Within HSE, YbSiN2 in P21/c is found to have a calculated energy band gap of 2.76 eV.

C$_6$H$_{16}$Cl$_6$N$_4$O$_4$Re in P$\bar{1}$, #2 was studied in r2SCAN+rVV10, where its mean net atomic charge of N from Bader analysis equals -1.34 e, its mean net atomic charge of H from Bader analysis equals 0.50 e, its mean net atomic charge of Re from Bader analysis equals 1.83 e, its mean net atomic charge of C from Bader analysis equals 0.68 e, its mean net atomic charge of O from Bader analysis equals -1.24 e and its mean net atomic charge of Cl from Bader analysis equals -0.58 e.

Within r2SCAN+rVV10, C$_{10}$H$_6$Br$_4$Cl$_2$CoN$_2$ in P$\bar{4}$b2, #117 is found to have a bulk-to-shear modulus ratio of 1.72, a v$_l$ of 3.41 km/s, a sound velocity v$_T$ (shear mode) of 1.95 km/s, a Debye sound velocity v$_D$ of 2.17 km/s, a Debye temperature of 269 K and a minimum phonon thermal conductivity of 0.71 W m-1 K-1.

Within r²SCAN, magnesium cadmium sulfide (MgCdS$_2$) in P4/mmm, #123 is found to have a V/N of 19.1 Å³/atom.

yttrium molybdenum oxide (YMo$_{16}$O$_{44}$) in P1, #1 was studied in r2SCAN+U, where its magnetisation μ$_{0M}$ equals 0.012 T.

Within r²SCAN, the Ru-Cu-Zn compound RuCuZn$_4$ in Cmmm, #65 is found to have a Ru 4d orbital occupancy per atom of 8.2, a centroid of the occupied Ru 4d PDOS (E$_F$ = 0) of -1.93 eV, a Cu 3d orbital occupancy per atom of 9.8, a centroid of the occupied Cu 3d PDOS (E$_F$ = 0) of -3.39 eV, a Zn 3d orbital occupancy per atom of 10 and a centroid of the occupied Zn 3d PDOS (E$_F$ = 0) of -7.11 eV.

rubidium cerium sulfide (Rb$_2$Ce$_2$S$_5$) in Cmce, #64 was studied in r2SCAN+SOC, where its valence-band spin splitting equals 0.00 meV, its linear spin-splitting coefficient for holes equals 0.00 eV Å, its energy separation of the spin-split conduction bands equals 0.00 meV and its spin-splitting coefficient α$_{CB}$ equals 0.00 eV Å.

sodium lithium cerium oxide (Na$_4$LiCe$_3$O$_8$) in R$\bar{3}$m, #166 was studied in r2SCAN+U, where its total magnetic moment per atom equals 0.06 μ_B/atom.